First-principles data

1. LiRaLaTe3 in Cmcm: DFT-PBE formation energy per atom -1.52 eV per atom
2. CoMnN2 in I-42d: DFT-r2SCAN V/N 10.2 Å3/atom
3. Ca1 Mn1 O6 Tc2 in R3: DFT-r2SCAN modulus of elasticity in shear 76 GPa, modulus of elasticity 201 GPa
4. Cu3 La1 Te3 in R-3: DD-r²SCANH with spin-orbit coupling theoretical bandgap energy 1.06 eV
5. Fe1 Mo1 O4 in I4_1md: r²SCAN+U maximal altermagnetic spin-splitting energy 0.72 eV, average altermagnetic spin splitting 0.202 eV, energy of the lowest non-altermagnetic order relative to the lowest altermagnetic order 23.4 meV per magnetic atom
6. Co5InGa4 in R-3m: DFT-r2SCAN formation energy per atom -0.07 eV per atom
7. F4 Hg1 Rb1 in I4_1/amd: DFT-r2SCAN maximum local magnetic moment 0.30 μ_B, μ_0M_s 0.00 T, energy gain of the FM state over the most stable alternative spin configuration -38 meV per magnetic atom
8. As1 Eu1 Li1 in Pnma: DFT-r2SCAN modulus of elasticity in shear 32 GPa, modulus of elasticity 78 GPa